Calculated properties

PbSiGe6 in No. 82
functional: HSE06
highest Γ-point phonon frequency of the simulation cell: 371.1 cm^-1
mixing enthalpy with respect to I-42d PbGe3 and I-42d SiGe3: 25.14 meV/atom

SnCdPbMgTe4 in No. 10
functional: r2SCAN
highest Γ-point phonon frequency of the simulation cell: 172.8 cm^-1
mixing enthalpy with respect to P2/m Pb2CdSnTe4 and P2/m Mg2CdSnTe4: 8.550 meV/atom